crystal	symmetry	method	remark	result
K2LiLuSb2	#72	r²SCAN+rVV10	-	calculated E_gap 1.37 eV
silver cyanide (AgCN)	#160	r²SCAN+rVV10 shifted to the HSE06 gap	-	direct-transition absorption onset at α = 1 × 10⁴ cm⁻¹ 4.67 eV; calculated E_onset − E_g 0.52 eV; direct-transition absorption onset at α = 10 × 10⁴ cm⁻¹ 5.17 eV; direct optical absorption coefficient α at λ = 589 nm 0.00 per μm; theoretical maximum power conversion efficiency of a 0.5 μm thick solar cell from direct absorption 0.0 %
As2GaNi7Te2	#139	r2SCAN	-	plasma energy ħω_p 4.67 eV; root-mean-square Fermi velocity 6.21 ×10⁵ m/s; product of electrical resistivity ρ and carrier mean free path λ 15.1 ×10⁻¹⁶ Ω m²; minimum plasma energy ħω_p 1.55 eV; plasma frequency along the direction where it is highest 5.61 eV; electrical resistivity times electron mean free path (ρ·λ) for transport along the best axis 10.7 ×10⁻¹⁶ Ω m²
C8H12Br2O	#2	r²SCAN+rVV10	-	single-crystal elastic constant C11 20.5 GPa; single-crystal elastic constant C12 10.1 GPa; single-crystal elastic constant C13 4.0 GPa; single-crystal elastic constant C22 18.6 GPa; single-crystal elastic constant C23 10.1 GPa; single-crystal elastic constant C33 23.0 GPa
Cs2KAsCl6	Fm-3m	r²SCAN+rVV10	-	mean atomic volume 31.6 Å3/atom
CuGaV2	#47	r2SCAN	-	density of electronic states at ε_F 0.46 per eV per atom
Pr4O4(PO4)Cl	Pmn21	r2SCAN	-	energy separation ΔE to the next valence band 0.00 eV
SiTi2	#194	r2SCAN	metallic, and in good metals electrons carry most of the heat	bulk-to-shear modulus ratio 1.57; longitudinal sound velocity v_L 7.73 km/s; transverse acoustic velocity 4.54 km/s; mean sound speed 5.03 km/s; Debye temp. 608 K; lower limit of lattice thermal conductivity 1.5 W m⁻¹ K⁻¹
Ca2RuOsO6	P21/m	r2SCAN	-	absolute value of the spin moment μ_S at the Ru site (SOC included) 0.88 Bohr magnetons; absolute value of the spin moment μ_S at the Os site (SOC included) 1.11 Bohr magnetons; absolute value of the spin moment μ_S at the O site (SOC included) 0.15 Bohr magnetons; spin contribution to the total magnetic moment with SOC 3.87 μB per formula unit
lead sulfide (PbS)	#194	r²SCAN+rVV10	-	V_zz(Pb) 2.38 ×10²¹ V/m²; (V_xx − V_yy)/V_zz at the Pb site 0.00; V_zz(S) -0.84 ×10²¹ V/m²; (V_xx − V_yy)/V_zz at the S site 0.00; magnitude of the S quadrupole coupling constant 1.40 MHz; highest nuclear quadrupole resonance frequency of sulfur 0.702 MHz
AcBiK2S4	#10	r²SCAN+SOC	-	spin-splitting energy ΔE (VB) 0.00 meV; valence-band spin-splitting coefficient α 0.00 eV Å; conduction-band spin splitting 0.00 meV; SOC-induced spin-splitting parameter α (conduction band) 0.00 eV Å
CeF6NiRb	#163	r²SCAN+U	-	average volume of rubidium atoms by Bader partitioning 27.6 Å^3; average volume of cerium atoms by Bader partitioning 19.1 Å^3; average volume of nickel atoms by Bader partitioning 8.9 Å^3; average volume of fluorine atoms by Bader partitioning 17.3 Å^3
La2PtAgZn	P21/m	r2SCAN	metallic, and in good metals electrons carry most of the heat	bulk-to-shear modulus ratio 3.76; longitudinal sound velocity v_L 2.91 km/s; transverse acoustic velocity 1.29 km/s; mean sound speed 1.46 km/s; Debye temp. 148 K; lower limit of lattice thermal conductivity 0.36 W m⁻¹ K⁻¹
As2BaRh	#42	r2SCAN	-	plasma energy ħω_p 3.02 eV; root-mean-square Fermi velocity 4.04 ×10⁵ m/s; product of electrical resistivity ρ and carrier mean free path λ 23.9 ×10⁻¹⁶ Ω m²; minimum plasma energy ħω_p 1.07 eV; plasma frequency along the direction where it is highest 3.82 eV; electrical resistivity times electron mean free path (ρ·λ) for transport along the best axis 16.5 ×10⁻¹⁶ Ω m²
CsCl-type LaZn	#221	r2SCAN	-	ε_1 at 633 nm -3.4; imaginary part of the dielectric function at 633 nm 21
Cl5I3Pu3	#38	r²SCAN+rVV10	-	calculated E_g (with SOC) 0.00 eV
Cr2Li3Te6U	#12	r²SCAN+rVV10	-	bulk resistivity times mean free path along the axis where the product is largest 328 ×10⁻¹⁶ Ω m²; current spin polarisation P 100 %
B2Ca3Ni6Ru	#166	r2SCAN	-	bulk resistivity times mean free path along the axis where the product is largest 18.9 ×10⁻¹⁶ Ω m²
AgF6IrLi	#15	r2SCAN	-	m_e* (23° from [101]) 3.4 m₀; conduction-band effective mass along b 10 m₀; m_e* (13° from [10−1]) 42 m₀
CeDyS3	Pnma	r2SCAN	-	local magnetic moment on Ce excluding the Dy 4f moments 0.97 Bohr magnetons
V5MoRh2	Amm2	r2SCAN	metallic, and in good metals electrons carry most of the heat	bulk-to-shear modulus ratio 2.25; longitudinal sound velocity v_L 6.24 km/s; transverse acoustic velocity 3.30 km/s; mean sound speed 3.68 km/s; Debye temp. 460 K; lower limit of lattice thermal conductivity 1.3 W m⁻¹ K⁻¹
K2PbPuS4	#10	r²SCAN+rVV10	-	electron effective mass m* 7.90 m₀
DyLi3S6Sm2	#12	r2SCAN	-	ΔH_f -2.09 eV/atom
AuI6Na2Te	#1	r²SCAN+rVV10	-	absolute value of the spin moment μ_S at the Te site (SOC included) 0.30 Bohr magnetons